Within GGA-PBEsol, monoclinic YSc2Al3N6 (No. 8) is found to have a formation energy of -1.50 eV/atom.
Within PET-OMAD-S (machine-learned potential), monoclinic ordered Cd0.4Hg0.2Mg0.4S0.8Se0.2 (No. 5) (50% unlike-species pairs, C2 ordering) is found to have a formation energy of -0.77 eV/atom.
trigonal In3Al2BAs6 (No. 156) was studied in GGA-PBEsol, where its formation energy equals -0.07 eV/atom.
U3O8 (Cmmm) (started as C222) was studied in GGA-PBEsol, where its formation energy equals -3.14 eV/atom. In experiments on U3O8 (Amm2), the formation enthalpy is -854.4 kcal/mol (298 K, combustion calorimetry).
RbLaAs (Imm2) was studied in LDA (remark: doubtful: it includes the strain energy of another functional's geometry), where its formation energy equals -0.46 eV/atom.
Within LDA, rhombohedral ZnIn2GeO6 (No. 146) is found to have a formation energy of -1.99 eV/atom.
monoclinic NiAgAl3 (No. 8) was studied in OFR2 (remark: doubtful: it includes the strain energy of another functional's geometry), where its formation energy equals -0.20 eV/atom.
tetragonal ZrCrPt6 (No. 123) was studied in SevenNet-l3i5 (machine-learned potential), where its formation energy equals -0.61 eV/atom.